With r²SCAN, we obtain for tetragonal Nb₂Si₂Ta (P4/mbm) a shortest Si–Si distance of 2.42 angstrom, a dNN(Nb–Si) of 2.58 angstrom and a dNN(Ta–Si) of 2.64 angstrom. With r²SCAN, we obtain for monoclinic IrPTe (P2₁/c) a ΔHf of -0.59 eV/atom. Calculations on orthorhombic rubidium zinc chloride (Rb₂ZnCl₄) (Pnma) with r2SCAN+rVV10 yield a hole effective mass along the b axis of 0.61 mₑ, a mh* along a of 9.4 mₑ and a c-axis hole mass mh,c of 12 mₑ. With r²SCAN, we obtain for tetragonal CoTi₂Zn (P4/mmm) (remark: metallic, and in good metals electrons carry most of the heat) a ratio of bulk to shear moduli (K/G) of 2.01, a longitudinal wave velocity of 5.98 km s⁻¹, a shear wave velocity of 3.27 km s⁻¹, an average elastic wave velocity vm of 3.65 km s⁻¹, a Debye temperature of 447 K and a minimal lattice thermal conductivity (k_min) of 1.2 W/(m·K). Calculations on monoclinic CsSeTeTl₂ (P2₁/m) with r2SCAN+rVV10 yield a principal component of the electric field gradient at the cesium site of 2.68 ×10²¹ V/m², a η of the EFG at Cs of 0.54, an unsigned quadrupole coupling constant (QCC) of Cs of 0.222 MHz, a highest Cs NQR frequency of 0.046 MHz, a principal component of the electric field gradient at the tellurium site of 39.1 ×10²¹ V/m² and a η of the EFG at Te of 0.57. With r²SCAN, we obtain for VNi15Al4 (P4/mmm) a net spin moment of 0.13 μB per atom. Calculations on orthorhombic AgGaScSn (Pmmm) with r²SCAN yield a ħω_p (intraband, unscreened) of 5.68 eV, a lowest principal unscreened plasma frequency of 5.51 eV, a lowest plasmon frequency of 13.62 eV, a −ε′/ε″ (633 nm) of 0.23, a total solar absorptance of an opaque surface of 36 % and a visible light transmittance of a 10 nm film of 19 %. Calculations on AlAtBr6 (P21) with r2SCAN+rVV10 yield a V/N of 34.1 Å^3/atom. Calculations on orthorhombic AuOSY (P222₁) with r²SCAN yield a modulus of rigidity of 17.9 GPa, an E of 49.5 GPa, a Poisson's ratio of 0.38, a density ρ of 6.54 g/cm^3, a bulk modulus −V(∂P/∂V) of 68.0 GPa and a universal anisotropy index A^U of 16. With r²SCAN, we obtain for trigonal As₂MnTi (P3̄m1) an absorptive part of the interband relative permittivity at 3 eV of 13 and an absorptive part of the interband relative permittivity at 5 eV of 9.6. Calculations on rhombohedral In₂Mg₂Pd₃ (R3̄m) with r²SCAN yield an elastic stiffness C11 of 169 GPa, an elastic stiffness C12 of 86.7 GPa, an elastic stiffness C13 of 60.4 GPa, an elastic stiffness C33 of 128 GPa, an elastic stiffness C44 of 37.8 GPa and an elastic stiffness C14 of 0.8 GPa. Calculations on hexagonal At₃Br₃Ce₂ (P6̄) with r2SCAN+rVV10 shifted to the HSE06 gap yield a long-wavelength limit of the optical refractive index n∞ of 2.13, an ion-clamped dielectric constant of 4.54, a RI at 589 nm of 2.20, a Δn (long-wavelength limit) of 0.051, a birefringence (λ = 589 nm) of 0.059 and an Abbe number of 23.